compound, space group, system, method, result
hexagonal Al2 N3 Sc1, P6_3mc, "neutral nitrogen vacancy (V_N) (next to 1 Al and 3 Sc), 48-atom simulation cell", r²SCAN, total spin magnetic moment of the cell 1 Bohr magnetons; largest on-site spin moment 0.079 Bohr magnetons
tetragonal Mo1 Ta1 W1, I4mm, "neutral molybdenum-on-tungsten antisite (Mo_W), 27-atom simulation cell", optB88-vdW, electronic density of states near the Fermi level (within about 0.4 eV) 0.446 states/eV per atom